Simulation summary

Calculations on gamma-Nb4N3 with r2SCAN yield a heat of formation of -1.14 eV/atom.
Calculations on DyKSe4 (P4/nbm, No. 125) with r2SCAN+rVV10 yield a heat of formation of -1.37 eV/atom.
Calculations on In3AsTe3 (Cm, No. 8) with HSE06 yield a heat of formation of -0.40 eV/atom.
With r2SCAN, we obtain for Ba2CaWO6 (I4/m) a heat of formation of -3.08 eV/atom.
Calculations on Sc3Te2Se2 (C2/m, No. 12) with r2SCAN yield a heat of formation of -1.69 eV/atom.
With HSE06, we obtain for Al2GaN3 (Cmc2_1, No. 36) a heat of formation of -1.19 eV/atom.
With r2SCAN, we obtain for Ga7ScN8 (Cm, No. 8) a heat of formation of -0.77 eV/atom.
With r2SCAN, we obtain for Co4Fe3Si (I4/mmm, No. 139) a heat of formation of -0.30 eV/atom.
Calculations on chalcopyrite ZnSiAs2 (I-42d, No. 122) with r2SCAN yield a heat of formation of -0.28 eV/atom. Experiment gives it a formation enthalpy of -92.9 kJ/mol.
With r2SCAN, we obtain for Mg2ZnAl3 (P63/mmc) a heat of formation of -0.04 eV/atom.
Calculations on Pd13Te2 (P-1) with r2SCAN yield a heat of formation of -0.15 eV/atom.
With HSE06, we obtain for Zr3TiGe4O12 (Pm) a heat of formation of -2.44 eV/atom.
With r2SCAN+rVV10, we obtain for ScBiS2 (C2/c, No. 15) a heat of formation of -1.44 eV/atom.
With HSE06, we obtain for PbY2Te4 (Pnma) a heat of formation of -1.31 eV/atom.
Calculations on ZrMn6GaSn5 (P-6m2) with r2SCAN yield a heat of formation of -0.16 eV/atom.
With r2SCAN, we obtain for RuCuO4 (Pnc2, No. 30) (non-spin-polarized) a heat of formation of -0.83 eV/atom.